First-principles data

Y2TlGe2 in P4/mbm
functional: DFT (r2SCAN)
solar absorptance α_s (flat surface): 43 %
localized surface plasmon resonance quality factor −ε_1/ε_2 at 633 nm: 0.03
reflectance (633 nm): 55 %
visible light transmittance of a 10 nm thick film: 22 %

KBaCu2Sb2 in P-3m1
functional: DFT (r2SCAN)
cell volume per atom: 29.4 A^3/atom

LiAgI2 in I-42d
functional: r2SCAN+rVV10
dn_avg/dP: 27.27 10⁻³ per GPa
maximum stress-optic coefficient: 76 per TPa
highest AO figure of merit for longitudinal acoustic waves: 40.49 10⁻¹⁵ s³/kg
highest value of the Brillouin figure n⁷p²/(ρv): 439 10⁻⁹ m² s/kg

ordered KGa0.5Al0.5Si in P-4m2
functional: r2SCAN+rVV10
theoretical density: 2.62 g/cc
cohesive energy E_c: 3.16 eV per atom
density of states at the Fermi level: 0.17 per eV per atom

KAuS in Cmcm
functional: r2SCAN+rVV10
net magnetic moment μ: 0.00 μ_B/atom

YGeS in P4/nmm
functional: r2SCAN+rVV10
cell volume per atom: 20.7 A^3/atom

K2Si3O7 in R-3m
functional: DFT (r2SCAN)
net magnetic moment μ: 0.00 μ_B/atom

Rb2Br3ClF2 in P4mm
functional: DFT (r2SCAN)
enthalpy of formation: -1.51 eV per atom

Ni3HgSnS2 in R-3m
functional: DFT-PBEsol
electron-phonon resistivity at 300 K: 44.1 uOhm cm

RbNaZnTe2 in Cmc2_1
functional: DFT (r2SCAN)
ε_∞: 4.44

CaBi2Br2 in R-3m
functional: HSE06 with spin-orbit coupling
HSE06+SOC band gap: 0.56 eV
topological bandgap E_g,topo (HSE06): 0.56 eV

Mg2Hg2In in I4mm, no spin
functional: DFT (r2SCAN)
theoretical VBM–CBM gap: 0.00 eV

BaBr2F in Cmce
functional: hybrid DFT (HSE06)
theoretical smallest direct band-gap energy E_g,dir: 3.31 eV

beta-HgS in F-43m
functional: HSE06+D3
net magnetic moment μ: 0.00 μ_B/atom

NaSrAsTe3 in P1
functional: GW (G0W0 from r2SCAN)
theoretical VBM–CBM gap: 2.19 eV

Hg3Te2I2 in C2
functional: DD-r2SCANH with spin-orbit coupling
theoretical VBM–CBM gap: 2.24 eV
experimental value: Hg3Te2I2 (C2/c): band gap 1.93 eV (direct)